First-principles data

formula  space group  theory  remark  electron effective mass [m_0]
ordered Mg₀.₇₅Zn₀.₂₅Se  P4/mmm, no. 123  LAK  -  0.27
Pb₂ZnO₂Cl₂  C2/m, no. 12  r²SCAN+rVV10  -  0.45
BaCd₂O₃  Immm, no. 71  HLE17  -  0.28
Mg₂CdHg₄Te₇  R3m, no. 160  r2SCAN meta-GGA  doubtful: the gap is so narrow that the bands may be inverted  0.03
ordered CdSn₀.₅Ge₀.₅P₂  I-4, no. 82  OFR2  -  0.07
InAl2Se3  C2/m  MGGAC  -  0.60
Lu₂Si₂Se₇  C2/m, no. 12  N12  -  0.31
AgYS2  I41/amd  r2SCAN meta-GGA  -  0.28
Ag₂CdGeSe₃Te  Cm, no. 8  mBJ  -  0.14
Mg₃BeN₂O  P4/mmm, no. 123  MS1  -  0.26
BaSnS2  Pm  DFT (PBEsol)  -  0.31
NaAlPb₂O₆  R3, no. 146  DFT (PBEsol)  -  0.27